r2SCAN predicts that Ni₁₃Er₄C₄ (Cmmm, orthorhombic) has an interband imaginary permittivity ε″ at 3 eV of 12 and an interband imaginary permittivity ε″ at 5 eV of 7.2. r2SCAN predicts that Ni₆Sr₃Sb₄As₂ (Immm, orthorhombic) has a ρλ along the worst axis of 32.5 ×10⁻¹⁶ Ω m².